Calculated properties

| formula | symmetry | theory | result |
|---|---|---|---|
| barium tantalum sulfide Ba$_{2}$TaS$_{4}$ | I4/mmm | r2SCAN+rVV10 | calculated band-gap energy 0.00 eV |
| PuO$_{2}$(OH)$_{2}$ | C2/m | r2SCAN+rVV10 shifted to the HSE06 gap | refractive index for 589 nm light polarised at an angle of 3° to the a-axis 1.93; index of refraction along b at a wavelength of 589 nm 1.94; principal refractive index at 589 nm (axis nearly normal to the ab plane) 2.21 |
| C$_{12}$H$_{12}$Cu$_{2}$O$_{4}$S$_{4}$ | P2$_{1}$/c | r2SCAN+rVV10 | energy offset between the first and second valence bands 0.00 eV |
| triiron aluminide (Fe$_{3}$Al) | P4/mmm | r²SCAN | stiffness matrix element C$_{11}$ 179 GPa; stiffness matrix element C$_{12}$ 174 GPa; stiffness matrix element C$_{13}$ 103 GPa; stiffness matrix element C$_{33}$ 241 GPa; stiffness matrix element C$_{44}$ 93.6 GPa; stiffness matrix element C$_{66}$ 131 GPa |
| ZrAgZn$_{2}$ intermetallic | Cmcm | r²SCAN | spectral width of the hyperbolic regime 0.00 eV; average interband ε₂ between 800 and 2500 nm 35 |
| La$_{2}$Sc intermetallic | C2/m | r²SCAN | stiffness matrix element C$_{46}$ -4.9 GPa |
| Na2MnNp2S6 | C2/m | r²SCAN | electron DOS effective mass 15 m_0; conduction band effective density of states N$_{c}$ at 300 K 1.4e+21 cm^-3; energy separation to the next conduction band of the same spin 0.01 eV; hole effective mass 15 m_0; DOS effective mass m*$_{DOS}$ (holes) 8.6 m_0; N$_{V}$ (300 K) 6.3e+20 cm^-3 |
| Zr$_{2}$RhPt intermetallic | Amm2 | r²SCAN | interband part of Im ε(ω) at a photon energy of 3 eV 15; interband part of Im ε(ω) at a photon energy of 5 eV 11 |
| lithium zinc iodide LiZnI$_{3}$ | P$\bar{1}$ | r2SCAN+rVV10 | magnitude of C$_{Q}$(Zn) 11.3 MHz; highest Zn NQR frequency 3.22 MHz |
| Rb3H6TeO6Cl3 | R-3c | r²SCAN | r2SCAN band gap before spin-orbit correction 4.33 eV |
| Ru$_{2}$Rh intermetallic | Cm | r²SCAN | Bader volume averaged over Ru sites 13.5 Å3; Bader volume averaged over Rh sites 13.7 Å3 |
| Sr$_{4}$LaIn$_{5}$ intermetallic | P4/mmm | r²SCAN | shear modulus 20.7 GPa; tensile modulus 51.7 GPa; Poisson's coefficient ν 0.25; density 5.37 g/cm3; bulk modulus 33.8 GPa; elastic anisotropy (universal index) 1.8 |
| Rb4Pa3PuSe8 | R-3m | r2SCAN+rVV10 | DOS at the Fermi level 0.42 per eV per atom |
| francium copper niobium sulfide Fr$_{2}$CuNbS$_{4}$ | Fddd | r2SCAN+rVV10 | main component V$_{zz}$ of the EFG tensor at Fr -10.3 ×10²¹ V/m²; francium electric field gradient (EFG) asymmetry parameter 0.89; main component V$_{zz}$ of the EFG tensor at Cu -1.39 ×10²¹ V/m²; copper electric field gradient (EFG) asymmetry parameter 0.16; magnitude of C$_{Q}$(Cu) 7.39 MHz; highest Cu NQR frequency 3.71 MHz |
| Na2Al2Se3S | C2 | r2SCAN+rVV10 | energy above the convex hull 6 meV/atom; cohesive energy 3.88 eV atom⁻¹; density 3.10 g/cm3 |
| C4H8Cl2NpO3 | C2/c | r2SCAN+rVV10 | energy above the convex hull 171 meV/atom; cohesive energy 4.53 eV atom⁻¹; density 3.22 g/cm3; formation energy with SOC -0.892 eV atom⁻¹ |
| Ga$_{2}$TeSe$_{2}$ | Cc | r2SCAN+rVV10 | gallium 4s occupation number per atom 1.1; centre of gravity of the occupied Ga 4s states with respect to the top of the valence band -7.75 eV; gallium 4p occupation number per atom 1.8; tellurium 5s occupation number per atom 1.7; centre of gravity of the occupied Te 5s states with respect to the top of the valence band -10.88 eV; tellurium 5p occupation number per atom 4.3 |
| yttrium iron rhodium boride Y$_{2}$Fe$_{4}$RhB$_{4}$ | Fmmm | r²SCAN | closest Fe–B contact distance 1.95 angstrom; closest Rh–B contact distance 2.17 angstrom; closest Y–B contact distance 2.79 angstrom |
| platinum rhodium selenide PtRh$_{3}$Se$_{8}$ | C2/m | r2SCAN+rVV10 | mean atomic volume 19.6 Å³ per atom |
| gadolinium silver bromide GdAg$_{3}$Br$_{6}$ | C2 | r2SCAN+rVV10 | mean local plus induced spin moment per Gd atom 7 Bohr magnetons |
| Sc$_{4}$CoRh$_{3}$ intermetallic | P4/mmm | r²SCAN | μ_Co 1.24 Bohr magnetons |
| strontium magnesium platinum arsenide Sr$_{2}$MgPt$_{4}$As$_{3}$ | P$\bar{4}$m2 | r²SCAN | closest Pt–As contact distance 2.48 angstrom; closest Mg–Pt contact distance 2.61 angstrom; closest Sr–As contact distance 3.32 angstrom |
| Ba4YSbO8 | Cmmm | r²SCAN | b-axis hole effective mass 2.5 m_0; a-axis hole mass m$_{h}$,a 14 m_0; hole mass parallel to the c-axis 16 m_0 |
| rhodium palladium germanide RhPdGe$_{2}$ | P2$_{1}$/m | r²SCAN | stiffness matrix element C$_{11}$ 250 GPa; stiffness matrix element C$_{12}$ 148 GPa; stiffness matrix element C$_{13}$ 109 GPa; stiffness matrix element C$_{22}$ 163 GPa; stiffness matrix element C$_{23}$ 128 GPa; stiffness matrix element C$_{33}$ 237 GPa |